Calculated properties

Crystal, System, Method, Remark, Result
amorphous SiC:H dielectric whose H atomic fraction is 42% (represented by Si40C44H60), "reaction Si-H + H2S → Si-SH + H2 of one molecule with one Si-H bond, at one 1.5 Å bond picked for a low transition state, with the attacked Si bonded to 1 H and 3 C, and the leaving H to 1 Si, with the molecule beside it, before it reacts", r2SCAN+rVV10, the glass is a bond-switching model, Bader charge of the attacked Si 2.71 e; Bader charge of the leaving H -0.68 e; Bader charge of the molecule's S 0.04 e; Bader charge of the transferred H -0.02 e
silicon-rich hydrogenated amorphous silicon nitride (SiN:H) with 13% H (modelled as Si52N56H16), "reaction Si-H + NH3 → Si-NH2 + H2 of one molecule with one Si-H bond, at one 1.48 Å bond picked as typical, with the attacked Si bonded to H at 1.48, N at 1.75, N at 1.76 and Si at 2.25 Å, and the leaving H to 1 Si, with the molecule beside it, before it reacts", r2SCAN+rVV10, the glass is a bond-switching model, Bader charge of the attacked Si 1.86 e; Bader charge of the leaving H -0.65 e; Bader charge of the molecule's N -1.26 e; Bader charge of the transferred H 0.41 e